Simulation summary

When the magnesium fluoride (101)/Mg<sub>2</sub>PN<sub>3</sub>(100) interface is calculated with r²SCAN+rVV10, the work of separation W<sub>sep</sub> is 1.80 J m⁻², the shortest nearest-neighbor distance across the interface is 1.93 Å and the interface dipole potential step ΔV is 1.51 eV.
When iridium(001)/rhombohedral perovskite-structured lanthanum aluminate (11−20) is calculated with r²SCAN+rVV10 (remark: this method failed a lab check: a work of adhesion's change between two substrates), the work of separation W<sub>sep</sub> is 1.77 J m⁻², the work of adhesion (limited to the metal's work of cohesion) is 1.77 J m⁻² and the angle of contact is 120 deg.
We ran r²SCAN+rVV10 with HSE06 band edges on a zinc germanium nitride (100)/hexagonal gallium nitride (10-10) heterostructure and found that its valence band discontinuity ΔE<sub>v</sub> (positive if higher in ZnGeN<sub>2</sub>) is -0.0840 eV and its conduction band discontinuity ΔE<sub>c</sub> (positive if higher in ZnGeN<sub>2</sub>) is -0.0191 eV. Experimentally, the interface of GaN with ZnGeN2 has a valence band offset of 1.55 eV (ZnGeN2's edge is the higher, film, average of Zn 3d and Ge 3d results, XPS).
We ran r2SCAN meta-GGA on tetragonal TaOs<sub>4</sub>Al<sub>3</sub> (No. 123) and found that its mean atomic volume is 14.1 Å^3/atom.
When P63/mmc Mg(10-11) on P63/mmc Ti(10-10) is calculated with r²SCAN+rVV10, the work of separation W<sub>sep</sub> is 2.61 J m⁻², the shortest nearest-neighbor distance across the interface is 2.87 Å and the ΔΦ (Mg relative to Ti) is -0.141 eV.
We ran r2SCAN meta-GGA on amorphous Si0.6Ge0.4O2 on GaN (remark: a learned potential made the glass) and found that its mass density of the insulator is 2.78 g/cc and its gate dielectric optical permittivity ε<sub>opt</sub> is 2.26.
We ran r²SCAN+rVV10 with HSE06 band edges on PdCoO<sub>2</sub>(0001)/potassium telluride (111) (remark: this method failed a lab check: a barrier's change between two metals on one substrate) and found that its Φ<sub>Bn</sub> is 0.0239 eV and its Φ<sub>Bp</sub> is 2.76 eV.
We ran r²SCAN+rVV10 with HSE06 band edges on Pnma NaMgF3(010) on I41/a SrZnF4(001) and found that its valence band discontinuity ΔE<sub>v</sub> (positive if higher in NaMgF<sub>3</sub>) is -0.249 eV and its conduction band discontinuity ΔE<sub>c</sub> (positive if higher in NaMgF<sub>3</sub>) is 1.70 eV.
When the In<sub>0.5</sub>Ga<sub>0.5</sub>As–Al<sub>0.375</sub>Ga<sub>0.625</sub>As<sub>0.625</sub>Sb<sub>0.375</sub> heterointerface, pseudomorphic on InP(001) is calculated with HSE06+SOC, the conduction band discontinuity ΔE<sub>c</sub> (positive if higher in Al<sub>0.375</sub>Ga<sub>0.625</sub>As<sub>0.625</sub>Sb<sub>0.375</sub>) is 0.713 eV, the valence band discontinuity ΔE<sub>v</sub> (positive if higher in In<sub>0.5</sub>Ga<sub>0.5</sub>As) is -0.144 eV, the calculated E<sub>g</sub>(In<sub>0.5</sub>Ga<sub>0.5</sub>As) is 0.652 eV and the calculated E<sub>g</sub>(Al<sub>0.375</sub>Ga<sub>0.625</sub>As<sub>0.625</sub>Sb<sub>0.375</sub>) is 1.22 eV.
When the PdCoO<sub>2</sub>(01-12)/calcium magnesium nitride (0001) interface is calculated with r²SCAN+rVV10 (remark: this method failed a lab check: work of separation), the work of separation W<sub>sep</sub> is 1.50 J m⁻².
When the Al<sub>0.1875</sub>Ga<sub>0.8125</sub>N–aluminum nitride heterointerface, pseudomorphic on Al<sub>0.75</sub>Ga<sub>0.25</sub>N(10−10) is calculated with HSE06+SOC, the conduction band discontinuity ΔE<sub>c</sub> (positive if higher in AlN) is 1.02 eV, the calculated E<sub>g</sub>(Al<sub>0.1875</sub>Ga<sub>0.8125</sub>N) is 3.79 eV and the calculated E<sub>g</sub>(AlN) is 5.57 eV.
We ran r²SCAN+rVV10 on the beryllium fluoride (10-10)/scandium aluminate (100) interface, coincidence cell 2 and found that its work of separation W<sub>sep</sub> is 1.81 J m⁻², its shortest nearest-neighbor distance across the interface is 1.57 Å and its interface dipole potential step ΔV is 1.17 eV.